MoSeS [P-6m2], at 300 K by r²SCAN+rVV10 -> frequency below which heat is carried (50%) 86 cm-1, frequency below which heat is carried (90%) 150 cm-1
FSTb [P4/nmm, No. 129], 300 K by r²SCAN -> frequency below which heat is carried (50%) 67 cm-1, frequency below which heat is carried (90%) 210 cm-1